Calculations on the band of the Si-O stretch of O bonded to Hf and Si (mixed with the Hf-O stretch of O bonded to Hf and Si; motion of the slab's own bonds; one mode per cell) at the reacting site after the step O-HfCl3* + HCOOH → O-HfCl2(O2CH)* + HCl (earlier: HfCl4 binds at O-H and loses Cl as HCl) on α-cristobalite SiO2(101) with 4.9 single silanols per nm² (1.6 nm² cell) with GGA-PBEsol (remark: such values missed their lab check in r2SCAN+rVV10; another conformer than in r2SCAN+rVV10; the product may have lower forms) yield a harm. freq. of 1010 cm^-1.